Computed values

At the DFT (r2SCAN) level, CsKCaBrI3 (Imm2) (remark: without LO-TO splitting) shows a maximum zone-center phonon frequency (no LO-TO splitting) of 221 cm⁻¹. According to DFT (r2SCAN), Li2BaSnO4 (I-42m) (remark: without LO-TO splitting) has a maximum zone-center phonon frequency (no LO-TO splitting) of 640 cm⁻¹. At the evGW@r2SCAN level, AgIn₂AsS₂ (I-4m2, #119) (pressure: 4 GPa) shows a theoretical minimum vertical band gap of 0.831 eV. According to DFT (r2SCAN), TaNbW2Mo8 (P-1) has a min. optical phonon freq. at Γ (imag. as negative) of 125.6 cm⁻¹. According to hybrid DFT (HSE06), Cd3Hg2Se5 (R3m) has a theoretical band gap of 0.67 eV. At the HSEsol level, hexagonal MnCoGe (P63/mmc) shows a V/N of 12.7 Å³ per atom. According to LAK, HfZrGe₂As₂ (P4mm, #99) (remark: doubtful) has a density of states within about 0.2 eV of the Fermi energy of 0.344 states/eV per atom. According to HSEsol, LiYAuTl (F-43m, #216) (remark: doubtful: the gap is so narrow that the bands may be crossed or inverted) has a theoretical band gap of 0.13 eV. According to PET-OMAD-S (machine-learned potential), Mg₂CdZnTe₄ (P-4m2, #115) (+2% equibiaxial strain in (110)) has an energy relative to the unstrained structure of 3.148 meV per atom and a ⟨σ∥⟩ (tension positive) of 0.782 GPa. At the revTPSS level, LiMgCuSn (F-43m, #216) shows a density of states within about 0.2 eV of the Fermi energy of 0.176 states/eV per atom and an average Fermi velocity of 8.204 10⁵ m/s. At the DFT (PBEsol) level, PtPd2Zn (Pmmm) shows a V/N of 14.3 Å³ per atom. Measurements on Ca3Ti2O7 (Cmc21) find a formation enthalpy of -3950.5 kJ/mol, or -3.412 eV/atom (298 K). According to DFT (PBEsol), Ca3Ti2O7 (I4/mmm) has a ΔEf of -3.17 eV atom⁻¹.